Computed values

When ordered YTe0.5S0.5 in R3m, rhombohedral is calculated with HSE06, the theoretical SOC-corrected band gap is 0.00 eV.
When Nb2CrTe6 in P-1, triclinic is calculated with r²SCAN+rVV10, the theoretical SOC-corrected band gap is 0.00 eV.
When CuPd7Sb2 in I4/mmm, tetragonal is calculated with r²SCAN, the theoretical SOC-corrected band gap is 0.00 eV.
We ran r²SCAN on AuPtCa3 in P2_1/c, monoclinic and found that its theoretical SOC-corrected band gap is 0.00 eV.
When PdAgSb4 in P21/c is calculated with r²SCAN, the theoretical SOC-corrected band gap is 0.00 eV.
When SrAlI in R3m is calculated with HSE06, the theoretical SOC-corrected band gap is 0.00 eV.
When NbPtSe5 in Cmcm is calculated with r²SCAN+rVV10, the theoretical SOC-corrected band gap is 0.00 eV.
We ran HSE06 on BiBa2GeS5 in Cmc2_1, orthorhombic and found that its theoretical SOC-corrected band gap is 0.00 eV.